First-principles data

With DFT-r2SCAN, we obtain for Cu substituting for Co at the coincidence interface of Si-terminated CoSi2(111) with N-terminated wurtzite AlN(000-1) (one solute atom per 1.10 nm², matched at 9:13 surface cells, rotated by 13.9°, AlN strained by 0.7% and 0.7%) (remark: not checked against measurements; an idealized interface, with no sites tried inside the AlN) an impurity segregation energy at the most favourable site with respect to a substitutional lattice site in bulk CoSi₂ (negative = exothermic) of -0.63 eV. Calculations on an atom of ruthenium in place of silicon at the coincidence boundary between the Si-terminated (111) face of CoSi₂ and (0001)-oriented β-Si₃N₄ (one solute atom per 0.49 nm², matched at 4:1 surface cells, rotated by 0°, Si3N4 strained by -1.2% and -1.2%) with DFT-PBEsol (remark: not checked against measurements; an idealized interface, with no sites tried inside the Si3N4; depends on the coverage, as the cell is narrow) yield an impurity segregation energy at the most favourable site with respect to a substitutional lattice site in bulk CoSi₂ (negative = exothermic) of -0.41 eV. With DFT-r2SCAN, we obtain for magnesium substituted for silicon at the coincidence interface between silicon-terminated CoSi₂(111) and tantalum-terminated WC-structured TaN(0001) (one solute atom per 0.86 nm², matched at 7:12 surface cells, rotated by 10.9°, TaN strained by -2.2% and -2.2%) (remark: not checked against measurements; an idealized interface, with no sites tried inside the TaN) an impurity segregation energy at the most favourable site with respect to a substitutional lattice site in bulk CoSi₂ (negative = exothermic) of -0.81 eV. Calculations on Ru substituted for Co in the [1-10]-tilt Σ9 (221) symmetric grain boundary of fluorite CoSi₂ (substituting for Co 0.4 Å from the boundary plane, one solute atom per 1.27 nm²) with DFT-r2SCAN (remark: not checked against measurements) yield a ΔE_seg from a substitutional site in bulk CoSi₂ (negative = attractive) of -0.59 eV. Calculations on Al substituting for Co at the coincidence interface of Si-terminated CoSi₂(111) with Si-terminated 3C-SiC(111) (substituting for Co 1.2 Å from the interface plane, one solute atom per 1.10 nm², matched at 9:13 surface cells, rotated by 13.9°, SiC strained by 1.5% and 1.5%) with DFT-r2SCAN (remark: not checked against measurements; an idealized interface, with no sites tried inside the SiC) yield a ΔE_seg from a substitutional site in bulk CoSi₂ (negative = attractive) of -0.85 eV. With rev-vdW-DF2, we obtain for Mg replacing Si at the CoSi₂(111)/graphene-bilayer coincidence interface (Si-terminated CoSi₂) (one solute atom per 1.10 nm², matched at 3:7 surface cells, rotated by 10.9°, graphene strained by 0.1% and 0.1%) (remark: not checked against measurements; an idealized interface, with no sites tried inside the graphene) an impurity segregation energy at the most favourable site with respect to a substitutional lattice site in bulk CoSi₂ (negative = exothermic) of -1.00 eV.